DFT results

r2SCAN+rVV10 gives Mg3MnTe4 (space group Pmn21) a formation energy of -0.90 eV per atom.
DFT-r2SCAN predicts that Sn7Cu5 (space group No. 107) has a formation energy of 0.15 eV per atom.
r2SCAN+U predicts that VTi2O4 (space group No. 95) has a formation energy of -2.83 eV per atom.
r2SCAN+rVV10 predicts that wolframite indium orthotantalate (space group No. 13) has a formation energy of -2.68 eV per atom.
r2SCAN+rVV10 gives ZnAg2SiTeSe3 (space group No. 8) a formation energy of -0.34 eV per atom.
DFT-r2SCAN predicts that SnGa2O4 (space group No. 40) has a formation energy of -1.82 eV per atom.
DFT-r2SCAN predicts that Al4GaSb5 (space group No. 44) has a formation energy of -0.26 eV per atom.
DFT-r2SCAN gives HfBeTe (space group No. 63) a formation energy of -0.66 eV per atom.